LiZnP(110)/BaSnO3(100) interface, coincidence cell 2 / r2SCAN+rVV10 / ideal work of separation (W_sep) 1.27 J/m^2 / shortest interatomic distance across the interface 1.99 angstrom / dipole potential step across the interface 0.385 eV
Au(111)/LiOH(001) interface / r2SCAN+rVV10 / shortest interatomic distance across the interface 2.54 angstrom / dipole potential step across the interface 0.963 eV
CaIn2P2(0001)/GaGeTe(0001) interface / r2SCAN+rVV10 / ideal work of separation (W_sep) 0.903 J/m^2 / shortest interatomic distance across the interface 3.35 angstrom / dipole potential step across the interface 0.0701 eV
Fm-3m KF(100) on Fd-3m C(100), fit 3 / r2SCAN+rVV10 / ideal work of separation (W_sep) 0.272 J/m^2 / shortest interatomic distance across the interface 3.13 angstrom / dipole potential step across the interface -0.471 eV
Mo(110)/hexagonal CdS(10-10) interface / r2SCAN+rVV10 (remark: this method failed a lab check: work of separation) / ideal work of separation (W_sep) 1.95 J/m^2
WSeS on MoSeS / HSE06 with r2SCAN's spin-orbit shift / computed band gap of MoSeS 1.94 eV / computed band gap of WSeS 1.90 eV
Bi2Al4O9(100)/SrO(100), coincidence cell 2 / r2SCAN+rVV10 with HSE06 band edges / Ev(Bi2Al4O9) - Ev(SrO) -0.356 eV / Ec(Bi2Al4O9) - Ec(SrO) -1.27 eV
Fm-3m BaS(100) on Fd-3m Si(110), fit 4 / r2SCAN+rVV10 with HSE06 band edges / Ev(BaS) - Ev(Si) -2.35 eV / Ec(BaS) - Ec(Si) -0.396 eV
F-43m AlSb(110) on Fm-3m MgO(100) / r2SCAN+rVV10 with HSE06 band edges / Ev(AlSb) - Ev(MgO) 3.47 eV / Ec(AlSb) - Ec(MgO) -1.67 eV
MoSSe on PtS2 / r2SCAN+rVV10 with HSE06 band edges / Ec(MoSSe) - Ec(PtS2) 0.561 eV
La2BiO2(101)/SeO2(100) / r2SCAN+rVV10 with HSE06 band edges (remark: this method failed a lab check: a barrier's change between two metals on one substrate) / electron Schottky barrier 2.11 eV / hole Schottky barrier 2.90 eV
WTeS on MoSi2N4 / HSE06 with r2SCAN's spin-orbit shift / computed band gap of MoSi2N4 2.40 eV / computed band gap of WTeS 1.65 eV
K3Bi(0001)/InP(110) interface / r2SCAN+rVV10 / ideal work of separation (W_sep) 0.403 J/m^2 / shortest interatomic distance across the interface 2.92 angstrom / dipole potential step across the interface -2.07 eV
P4/nmm Bi2OS2(001) on Ibam SiSe2(110) / r2SCAN+rVV10 with HSE06 band edges / Ev(Bi2OS2) - Ev(SiSe2) 0.735 eV / Ec(Bi2OS2) - Ec(SiSe2) -0.982 eV
P63/mmc TaS2(0001) on P63/mmc MoS2(0001) / r2SCAN+rVV10 with HSE06 band edges (remark: this method failed a lab check: a barrier's change between two metals on one substrate) / electron Schottky barrier 1.23 eV / hole Schottky barrier 0.220 eV
Ir on Ge(110) / DFT (r2SCAN) / specific interfacial energy 0.480 J/m^2
InSe on SnSe / r2SCAN+rVV10 with HSE06 band edges (remark: this method failed a lab check: barrier for holes) / Ev(SnSe) - Ev(InSe) 1.72 eV
Cu(110)/ZrCoBi(110) / r2SCAN+rVV10 with HSE06 band edges (remark: this method failed a lab check: a barrier's change between two metals on one substrate) / electron Schottky barrier 0.579 eV / hole Schottky barrier 0.717 eV
Rb2Te(111)/WSe2(0001) / r2SCAN+rVV10 with HSE06 band edges / Ev(Rb2Te) - Ev(WSe2) 0.964 eV / Ec(Rb2Te) - Ec(WSe2) 2.07 eV
Ni3Si(111)/MoSe2(0001), coincidence cell 2 / r2SCAN+rVV10 with HSE06 band edges (remark: this method failed a lab check: a barrier's change between two metals on one substrate) / electron Schottky barrier 0.521 eV / hole Schottky barrier 0.880 eV
ZnF2(100)/SnO2(100), coincidence cell 2 / r2SCAN+rVV10 with HSE06 band edges / Ev(ZnF2) - Ev(SnO2) -1.14 eV / Ec(ZnF2) - Ec(SnO2) 2.16 eV
single-layer GeSe contacted by Sb(0001) / r2SCAN+rVV10 / work per unit area to rigidly separate the interface 0.344 J/m^2 / monolayer–substrate separation 3.25 angstrom / contact work function 4.25 eV / VL shift on addition of the two-dimensional layer 0.0842 eV
VAs2 (space group #12) / DFT (r2SCAN) / volume 16.0 Å3/atom
Fd-3m Si(111) on R-3m CaGa2As2(10-14), fit 2 / r2SCAN+rVV10 with HSE06 band edges / Ev(Si) - Ev(CaGa2As2) -0.908 eV / Ec(Si) - Ec(CaGa2As2) -0.195 eV